DFT (PBEsol) gives LiPtH (space group P4/mmm) a c33 of 110.1 GPa, a c44 of 32.39 GPa, an orientationally averaged unscreened plasma frequency of 6.359 eV, a basal-plane Drude plasma energy ħω_p of 6.778 eV, a c-axis Drude plasma frequency of 5.425 eV and a ρ × λ (directional average) of 13.12 10⁻¹⁶ Ω m².
DFT (PBEsol) gives BaCaSr4In2O2 (space group I4/mmm) (+2.25% shear strain between [001] and [100]) (remark: without LO-TO splitting) a maximum zone-center phonon frequency (no LO-TO splitting) of 302 1/cm.
r2SCAN+SOC gives L12 FePd3 (space group Pm-3m) (at 5 GPa) a density of electronic states g(E) within roughly 0.2 eV on either side of the Fermi level of 0.636 states/eV per atom, a maximum spin magnetic moment on a single atom of 3.481 μ_B and a maximum absolute local orbital moment of 0.059 μ_B. Experiment gives FePd3 (AuCu3 type, Pm-3m) at ambient pressure an ordered moment of 2.73 μB (for Fe, literature value, atomic order possibly incomplete).
r2SCAN meta-GGA predicts that AlGaCu (space group I4mm) has a V/N of 14.4 Å³ per atom.
r2SCAN+rVV10 gives PdSe2 (space group P2_1/c) (+2% biaxial strain in the (001) plane) an E(ε) − E(0) of 3.423 meV per atom and a mean biaxial stress (tension positive) of 1.272 GPa.
DFT (PBEsol) gives Zn2SrO3 (space group Immm) a Voigt–Reuss–Hill shear modulus of 57.60 GPa, a Young's modulus (Voigt–Reuss–Hill average) of 150.8 GPa, a Voigt-Reuss-Hill Poisson ratio ν_VRH of 0.309, a longitudinal sound speed in the polycrystalline material of 5.870 km s⁻¹ and a transverse sound velocity v_t of the polycrystalline aggregate of 3.086 km s⁻¹.
GFN1-xTB (tight binding) predicts that In4NP2As (space group R3m) has an incompressibility of 61 GPa.
HSE06 hybrid DFT predicts that B2PAs (space group P-4m2) (remark: without LO-TO splitting) has a maximum zone-center phonon frequency (no LO-TO splitting) of 786 1/cm.
WC predicts that V2Pd8NiRu (space group C2/m) has a density of electronic states g(E) within roughly 0.4 eV on either side of the Fermi level of 1.114 states/eV per atom.
HSE06 hybrid DFT predicts that hexagonal FeInO3 (remark: not the ground state) has a magnetization M of 1.00 μB per atom.
DFT (PBEsol) gives Tl4Rb3KS4 (space group P3m1) a formation energy of -0.70 eV atom⁻¹.
PET-OMat-S (machine-learned potential) predicts that Ga4InAlP4Sb2 (space group C2) has a longitudinal sound speed in the polycrystalline material of 4.865 km s⁻¹, a transverse sound velocity v_t of the polycrystalline aggregate of 2.762 km s⁻¹ and a Debye temperature from elastic constants of 314.4 K.
HSE06 hybrid DFT predicts that GaTaHf (space group Ima2) has a density of electronic states g(E) within roughly 0.2 eV on either side of the Fermi level of 0.289 states/eV per atom.
r2SCAN meta-GGA gives PtZrSi2 (space group R-3m) a V/N of 16.4 Å³ per atom.
SOGGA gives TaNi2In (space group Fm-3m) a density of electronic states g(E) within roughly 0.2 eV on either side of the Fermi level of 0.580 states/eV per atom and a mean Fermi speed of 3.664 10⁵ m/s.
r2SCAN+rVV10 predicts that TlInPbBr2I2 (space group Cm) has an electron band mass of 0.49 mₑ.
DFT (PBEsol) predicts that Co2CaSi2N (space group I4/mmm) has a lowest optical-branch frequency at the BZ center (negative for an imaginary mode) of 143.7 1/cm.
HSE06 hybrid DFT gives AlBN2 (space group Pc) (+1% uniaxial strain along [001]) a calculated band gap of 3.92 eV.
SOGGA11-X predicts that Li2PbGeS4 (space group I-42m) has a calculated minimum direct energy gap of 4.781 eV.
mBEEF gives CsLiS (space group R-3m) a calculated band gap of 1.79 eV.
r2SCAN meta-GGA gives Co2AuSn2 (space group P3m1) (at 3 GPa) a lowest optical-branch frequency at the BZ center (negative for an imaginary mode) of 50.62 1/cm.
r2SCAN-L gives Ge3Si (space group P-4m2) (+1.5% uniaxial strain along [001]) an E(ε) − E(0) of 3.143 meV per atom and a σ (uniaxial, tension positive) of 1.632 GPa.
DFT (PBEsol) gives V2MgO6 (space group C2/m) a lowest optical-branch frequency at the BZ center (negative for an imaginary mode) of 90.34 1/cm, an average lattice thermal conductivity at 300 K of 2.925 W/mK and an isotopically pure lattice thermal conductivity κ_pure at 300 K, averaged over x, y and z of 2.931 W/mK.
DFT (PBEsol) gives Zn5CdMgTe7 (space group R3m) a V/N of 29.5 Å³ per atom.